DFT results

Within RPBE//r2SCAN+rVV10, a neutral Si atom on Ge's site in (2×1) phase of Cl-covered Ge(001) (A = 1.28 nm² per surface cell) (remark: r2SCAN+rVV10 missed its lab check) is found to have an E_seg, 9th → 6th layer (negative if favorable) of 0.00 eV.